Computed values

crystal & symmetry & case & theory & remark & result \\
\hline
L12 Ni3Sn & Pm-3m & -0.8% uniaxial strain along [001] & PET-OMAD-S (machine-learned potential) & - & strain energy E$_s$ 0.426 meV per atom; stress along the uniaxial loading direction (positive for tension) -1.341 GPa \\
Mg2CdZn2S5 & I-4m2 & +3% biaxial strain in the (001) plane & DFT (LDA) & - & strain energy E$_s$ 7.142 meV per atom; average of the two in-plane principal stresses (tension taken as positive) 1.738 GPa \\
GeBi$_4$Te$_7$ & No. 164 & uniaxially strained by -0.8% along [11-20] & rVV10 & - & strain energy E$_s$ 0.339 meV per atom; stress along the uniaxial loading direction (positive for tension) -0.389 GPa \\
cubic perovskite CsHgF$_3$ & - & under biaxial strain of -3.6% in the (111) plane & DFT-PBEsol & - & strain energy E$_s$ 9.989 meV per atom; average of the two in-plane principal stresses (tension taken as positive) -2.133 GPa \\
GaAlTeS & No. 156 & under biaxial strain of -2.4% in the (0001) plane & r2SCAN+D3(BJ) & - & strain energy E$_s$ 11.58 meV per atom; average of the two in-plane principal stresses (tension taken as positive) -3.057 GPa \\
Na$_2$Pb$_2$S$_3$ & No. 12 & uniaxially strained by -0.75% along [001] & DFT-PBEsol & - & strain energy E$_s$ 0.135 meV per atom; stress along the uniaxial loading direction (positive for tension) -0.203 GPa \\
Pt$_2$AgAu & No. 10 & under biaxial strain of +2% in the (001) plane & r2SCAN+SOC & doubtful & strain energy E$_s$ 11.85 meV per atom \\
theta-Al$_2$O$_3$ & - & uniaxial ε_[100] = +2.4%, ε$_⊥$ = 0 & PET-OMAD-S (machine-learned potential) & - & strain energy E$_s$ 4.469 meV per atom; stress along the uniaxial loading direction (positive for tension) 6.173 GPa \\
Au$_2$In$_2$BiSb & No. 115 & under biaxial strain of +1% in the (001) plane & PET-OMat-S (machine-learned potential) & - & strain energy E$_s$ 1.025 meV per atom; average of the two in-plane principal stresses (tension taken as positive) 0.618 GPa \\
Mg2Hg2S3Se & R3m & -2% biaxial strain in the (11-20) plane & DFT-PBEsol & - & strain energy E$_s$ 4.812 meV per atom; average of the two in-plane principal stresses (tension taken as positive) -1.542 GPa \\
Rb$_2$ZnGeSe$_4$ & No. 121 & biaxially strained by -3% in the (100) plane, cell otherwise fixed & DFT-r2SCAN & - & strain energy E$_s$ 12.32 meV per atom; average of the two in-plane principal stresses (tension taken as positive) -2.474 GPa \\
2H-WSe2 & P63/mmc & +1.5% biaxial strain in the (0001) plane & rVV10 & - & strain energy E$_s$ 5.921 meV per atom; average of the two in-plane principal stresses (tension taken as positive) 2.904 GPa \\